Simulation summary

Crystal & Symmetry & System & Theory & Remark & Energy of formation [eV/atom] \\
\hline
LiSbSeS & Cc & - & PET-OMat-S (machine-learned potential) & - & -0.65 \\
PbSnO2Cl2 & Pc & sheet, 1 layer & rev-vdW-DF2 & - & -1.31 \\
Al4GaAsSb4 & Cm & - & GGA-PBEsol & - & -0.15 \\
GeSiO4 & C2221 & - & DFT-LDA & doubtful: it includes the strain energy of another functional's geometry & -2.41 \\
NiFeSi & Cmcm & - & GGA-PBEsol & not the ground state & -0.36 \\
1T-TiSe2 & - & - & DFT-LDA & - & -1.18 \\
MgHgZn3S5 & R3m & - & DFT-LDA & doubtful: it includes the strain energy of another functional's geometry & -0.88 \\
V2CrTa3C6 & P-6 & - & GGA-PBE & - & 0.01 \\
Zn4CdSe5 & I-4m2 & - & optB88-vdW & - & -0.70 \\
SnGeSe4 & P2/m & sheet, 1 layer & PBE+D3(BJ) & - & -0.16 \\
Ga3In3Te5Se & Pm & - & DFT-LDA & doubtful: it includes the strain energy of another functional's geometry & -0.26 \\
Zr3Hf2S10 & C2/m & sheet, 1 layer & PET-OMAD-S+D3(BJ) (machine-learned potential) & - & -1.55 \\